First-principles data

IrF3 (R-3c), (0001) surface
functional: RPBE
remark: relaxed again to a volume 16% larger than its try's
RPBE ΔE_ads(*H): -0.88 eV

Sn2Hg3Ag4Se9(1 -1 0) slab (P1)
functional: r²SCAN+rVV10
remark: may be polar
surface formation energy: 0.40 J m-2